| Compound | Case | Functional | Remark | Ga 1s BE shift (initial state only) vs. mean Ga BE of the defect-free film [eV] | Ga 1s binding energy shift without final-state effects, relative to the same atom in the absence of the defect [eV] |
|---|---|---|---|---|---|
| amorphous InGaZnO4 (cooled at 270 K/ps) | Ga atom (with a share of the trapped electrons; neighbours O at 1.85, 1.98, 2.02 and 2.20 Å; nearest metal In at 2.74 Å; 1.72 Å from the defect) at an O vacancy (charge 0; the missing O was bonded to 1 In, 2 Ga and 1 Zn; nearest metals In at 1.2 Å, Ga at 1.7 Å, Ga at 2.3 Å, Zn at 2.6 Å and In at 3.6 Å) | r²SCAN | not checked against measurements; a learned potential made the glass; with the core hole its sign may differ | 0.21 | 0.30 |